First-principles data

When the reaction SiH2Cl2(g) → SiH2Cl* + Cl* (dissociative adsorption; SiH2Cl goes to the In adatom and Cl to the In rest atom) at an adatom and the nearest rest atom (bare In and bare In) on InN (0001) surface, 2×2, In adatoms, otherwise adsorbate-free (1.30 nm² surface cell) is calculated with r2SCAN+rVV10, the Si-In distance at the transition state (a bond that the reaction forms) is 3.04 Å, the Cl-In distance at the transition state (a bond that the reaction forms) is 2.78 Å, the Si-Cl distance at the transition state (a bond that the reaction breaks) is 2.16 Å and the lower bound on the transition state's imaginary frequency is 139 cm-1.